Simulation summary

## unpassivated silicon (100) in the p(2×2) tilted-dimer structure, surface Si atom (bonded to 3 Si, and to Cl of the adsorbate; 0.4 Å below the adsorbate-free surface's top heavy atom; one of 2 alike) beside intact adsorbed TaCl5, adsorbed at a surface density of 0.85 × 10¹⁴ per cm²
HSE06 ΔSCF on r2SCAN+rVV10 geometries results
remark: its lab check passed, but had no case like this; partly dissociated, with a bond stretched by over 18%; at best metastable, as a reacted form is lower
BE(Si 2p3/2) relative to E_vac of the surface prior to adsorption (single-line experimental calibration): 105.16 eV
Si 2p3/2 relative binding energy (substrate line set to zero): 0.87 eV

## SiO₂ (amorphous, 4.1 surface OH per nm²), Si atom (in a molecule with no bond to the surface; bonded to N and 3 C) of intact adsorbed SiMe3(NEt2), adsorbed at a surface density of 0.69 × 10¹⁴ per cm²
r2SCAN ΔSCF on r2SCAN+rVV10 geometries results
remark: its lab check passed, but had no case like this; one small patch, and a learned potential made the glass; the surface is metastable, as it has a lower form; at best metastable, as a reacted form is lower
BE(Si 2p3/2) relative to E_vac of the surface prior to adsorption (single-line experimental calibration): 106.06 eV
Si 2p3/2 relative binding energy (substrate line set to zero): -2.80 eV
initial-state contribution to the Si 2p3/2 core-level shift relative to the substrate peak: -2.38 eV
Si 2p3/2 XPS shift due to final-state effects, measured from the substrate's own peak: -0.42 eV